Calculated properties

(2×1)-reconstructed Si(100) surface with each dimer atom capped by one F, N atom (in C2H6N; bonded to 2 C, and to Si of the surface) of reacted Ta(NMe2)5 (split into C8H24FN4Ta (with F from the slab, with no bond to the surface) and C2H6N (on Si)), surface coverage 0.85 nm⁻² / r2SCAN+rVV10 (remark: other products may be lower) / interatomic distance between bonded N and C atoms: 1.45 angstrom / length of the N-Si bond to the substrate: 1.71 angstrom / vertical distance above the highest heavy atom of the adsorbate-free surface: 0.2 angstrom
bare InP(110), N atom (bonded to 2 C and Hf; one of 2 alike) of intact adsorbed HfCp(NMe2)3, coverage 0.68 per nm² / r2SCAN+rVV10 / interatomic distance between bonded N and C atoms: 1.45 angstrom / interatomic distance between bonded N and Hf atoms: 2.04 angstrom / vertical distance above the highest heavy atom of the adsorbate-free surface: 4.9 angstrom
beta-silicon carbide, N_i, 3C, Q = 0 e, C2v geometry / PBEsol at r2SCAN's lattice / length of the defect's N-C bond: 1.385 angstrom
bare Ge(100) p(2×2) surface with tilted dimers, N atom (in C2H6N; bonded to 2 C, and to Ge of the surface) of the adsorbed product of the step Sn(NMe2)4 → Sn(NMe2)3* + NMe2*, surface coverage 0.78 nm⁻² / r2SCAN+rVV10 (remark: the product may have lower forms) / interatomic distance between bonded N and C atoms: 1.45 angstrom / length of the N-Ge bond to the substrate: 1.88 angstrom / vertical distance above the highest heavy atom of the adsorbate-free surface: 1.4 angstrom
Ir(111)-(2×2) with 0.25 ML of O in fcc sites, N atom (in C4H11NSi; bonded to 2 C and Si, and to Ir of the surface) of reacted SiH3(NEt2) (split into C4H11NSi (on Ir and O), OH (with O from the slab, with no bond to the surface) and H (on Ir)), surface coverage 0.98 nm⁻² / r2SCAN+rVV10 (remark: other products may be lower) / interatomic distance between bonded N and C atoms: 1.50 angstrom / interatomic distance between bonded N and Si atoms: 1.86 angstrom / length of the N-Ir bond to the substrate: 2.24 angstrom / vertical distance above the highest heavy atom of the adsorbate-free surface: 1.1 angstrom
hydroxylated m-ZrO2(-111) at a bridging OH coverage of 4.5 nm⁻², N atom (bonded to 3 C, and to Zr of the surface) of intact adsorbed NMe3, surface coverage 0.75 nm⁻² / r2SCAN+rVV10 / interatomic distance between bonded N and C atoms: 1.47 angstrom / length of the N-Zr bond to the substrate: 2.57 angstrom / vertical distance above the highest heavy atom of the adsorbate-free surface: 1.1 angstrom
OH-terminated m-HfO2(-111) (terminal OH: 2.3 nm⁻², bridging OH: 2.3 nm⁻²), N atom (in C10H24N3W; bonded to C and W, and to Hf of the surface) of the adsorbed product of the step O-H* + W(NtBu)2(NMe2)2 → O-W(NtBu)2(NMe2)* + HNMe2, surface coverage 0.76 nm⁻² / r2SCAN+rVV10 (remark: the product may have lower forms) / interatomic distance between bonded N and C atoms: 1.50 angstrom / interatomic distance between bonded N and W atoms: 1.89 angstrom / length of the N-Hf bond to the substrate: 2.29 angstrom / vertical distance above the highest heavy atom of the adsorbate-free surface: 0.7 angstrom
dried a-SiO2 slab with a free OH coverage of 1.4 nm⁻² and strained Si exposed at the surface, N atom (bonded to 2 C and Sn; one of 2 alike) of intact adsorbed Sn(NMe2)4, surface coverage 0.69 nm⁻² / r2SCAN+rVV10 (remark: one small patch, and a learned potential made the glass; the surface is metastable, as it has a lower form) / interatomic distance between bonded N and C atoms: 1.45 angstrom / interatomic distance between bonded N and Sn atoms: 2.01 angstrom / vertical distance above the highest heavy atom of the adsorbate-free surface: 2.6 angstrom
bare Si0.5Ge0.5(100) slab with surface dimers buckled in a p(2 × 2) pattern, N atom (bonded to 2 C and Hf, and to Si of the surface) of intact adsorbed HfCp(NMe2)3, surface coverage 0.82 nm⁻² / r2SCAN+rVV10 (remark: one random arrangement of the alloy; partly dissociated, with a bond stretched by over 18%; at best metastable, as a reacted form is lower) / interatomic distance between bonded N and C atoms: 1.49 angstrom / interatomic distance between bonded N and Hf atoms: 2.45 angstrom / length of the N-Si bond to the substrate: 1.87 angstrom / vertical distance above the highest heavy atom of the adsorbate-free surface: 1.2 angstrom
bare GaAs(110), N atom (bonded to 2 C and Hf; one of 2 alike) of intact adsorbed HfCp(NMe2)3, coverage 0.74 per nm² / r2SCAN+rVV10 / interatomic distance between bonded N and C atoms: 1.45 angstrom / interatomic distance between bonded N and Hf atoms: 2.05 angstrom / vertical distance above the highest heavy atom of the adsorbate-free surface: 4.8 angstrom